r²SCAN+rVV10 gives P substituting for N (site 4 of 5) in Al2B5N5As2 [R3m] (5% P) a lattice parameter along the a axis of 2.823 Å, a length of lattice vector c of 59.46 Å, a ⟨dNN⟩ (dopant site, 4-fold coordination) of 1.855 Å and a volume change per atom of 2.901 %. MACE-MPA-0 (machine-learned potential) gives a (10-10)-oriented SnNiPd surface [P-62m] (slab thickness = 18.4 Å) a surface energy per unit area of 1.3 J m⁻². PBEsol gives a (001)-oriented Ni6PdCo2 surface [C2/m] (slab thickness = 21.3 Å) a mean nearest-neighbor separation of 2.416 Å, a slab thickness between the outermost nuclei of 20.32 Å and a shortest interatomic distance d_min of 2.321 Å. r2SCAN predicts that a neutral zirconium vacancy (VZr) (site 4 of 5) in Zr12HfMg3 [P4/mmm] (periodic cell with 32 atoms) has an average outward movement of the atoms coordinating the defect site of -0.007 Å and a maximum host-atom displacement of 0.098 Å. HSEsol predicts that a (010)-oriented TiIn2F6 surface [C2/m] (slab thickness = 3.8 Å) has a calculated bandgap of 3.7 eV. OFR2 predicts that AlCo3 [P-6m2] has a mean density of states in a window of roughly ±0.2 eV centred on EF of 0.732 states/eV per atom, an average Fermi velocity of 3.014 10⁵ m/s, a spin polarisation in the vicinity of the Fermi level of -43.42 % and a maximum local spin moment of 1.714 μB. PET-MAD-S 1.6 (machine-learned potential) predicts that the (11-20) surface of Ge4C [R-3m] (5.6 Å film) has a surface energy per unit area of 0.8 J m⁻². AM05 predicts that a neutral zinc vacancy (VZn) (site 3 of 4) in Zn8Ti3Hf [P3m1] (periodic cell with 36 atoms) has a mean density of states in a window of roughly ±0.4 eV centred on EF of 0.870 states/eV per atom, a spin polarisation in the vicinity of the Fermi level of -1.59 %, a net spin magnetic moment per cell of 11.4 μB and a maximum local spin moment of 1.069 μB. r2SCAN gives Pt substituting for Ta (site 1 of 3) in Ta5Si3 [Fmmm] (1 in 20) a substitution energy of 0.8 eV. r2SCAN gives a substitutional phosphorus impurity at the selenium site (PSe) in Cd5MgSeTe5 [Pm] (substituted fraction x = 1/4) a lattice parameter along the a axis of 7.898 Å, a lattice parameter b of 4.562 Å, a length of lattice vector c of 11.20 Å, a ⟨dNN⟩ (dopant site, 4-fold coordination) of 2.509 Å and a volume change per atom of -0.578 %. r2SCAN predicts that neutral interstitial lithium (Li_i) in YLiS2 [I4_1/amd] (32-atom supercell, elemental reference states) has an E_form of 0.3 eV. LDA predicts that Pt9Mg2Sb [P4/mmm] has a mean density of states in a window of roughly ±0.4 eV centred on EF of 0.626 states/eV per atom. HSE06 gives a neutral Cd vacancy (site 3 of 6) in Cd2SeTe [Pmm2] (24-atom cell, from the pure elements) (remark: doubtful: it includes the strain energy of another functional's geometry) an E_form of 2.7 eV. PBEsol predicts that MgPt6Al [P4/mmm] has a mean density of states in a window of roughly ±0.4 eV centred on EF of 0.660 states/eV per atom. LDA gives a neutral lanthanum vacancy (VLa) (site 1 of 3) in In6YLa5 [C2/m] (24-atom supercell, elemental reference states) (remark: doubtful: it includes the strain energy of another functional's geometry) an E_form of 2.4 eV. r2SCAN gives Pb4O7Br [P1] (intermediate pair) a shortest Br–Br distance of 3.325 Å.